At the PBEsol level, HfNi4 intermetallic (I4/m) shows a near-Fermi-level density of states (DOS, window half-width ≈ 0.2 eV) of 1.099 states/eV per atom, a shear modulus (VRH average) of 58.54 GPa, a Young's modulus (Voigt–Reuss–Hill average) of 160.0 GPa, an elastic stiffness constant C11 of 277.2 GPa, an elastic stiffness constant C12 of 144.1 GPa and an elastic stiffness constant C13 of 176.6 GPa.
According to LDA, NbMoPt4 (Pmmm) has a near-Fermi-level density of states (DOS, window half-width ≈ 0.2 eV) of 0.598 states/eV per atom.
According to HISS, Ta5Cu intermetallic (Cmmm) has a near-Fermi-level density of states (DOS, window half-width ≈ 0.2 eV) of 0.437 states/eV per atom.
At the PBEsol level, TiMo5Pt2 intermetallic (P-4m2) shows a near-Fermi-level density of states (DOS, window half-width ≈ 0.2 eV) of 1.109 states/eV per atom, a shear modulus (VRH average) of 97.07 GPa, a Young's modulus (Voigt–Reuss–Hill average) of 259.7 GPa, an elastic stiffness constant C11 of 489.8 GPa, an elastic stiffness constant C12 of 166.5 GPa and an elastic stiffness constant C13 of 159.5 GPa.
According to r2SCAN, Ba2RuRhSn2 intermetallic (P-4m2) (at the lattice parameters of Ba2RuRhGe2) (remark: doubtful: it relaxed to a cell whose proportions differ from the given one's by over 8%) has a near-Fermi-level density of states (DOS, window half-width ≈ 0.2 eV) of 0.930 states/eV per atom.
At the r2SCAN level, Ba2Pd3 intermetallic (Immm) shows a near-Fermi-level density of states (DOS, window half-width ≈ 0.2 eV) of 0.286 states/eV per atom, a shear modulus (VRH average) of 19.15 GPa, a Young's modulus (Voigt–Reuss–Hill average) of 51.74 GPa, a Poisson's ratio (Voigt–Reuss–Hill average) of 0.351, a longitudinal sound velocity v_l (polycrystalline) of 3.279 km/s and a shear sound speed (polycrystalline) of 1.571 km/s.
At the HSE06 level, TiN (titanium nitride) (P-62m) shows a near-Fermi-level density of states (DOS, window half-width ≈ 0.2 eV) of 0.562 states/eV per atom.
At the LDA level, A15 Ti3Pd shows a near-Fermi-level density of states (DOS, window half-width ≈ 0.2 eV) of 1.294 states/eV per atom.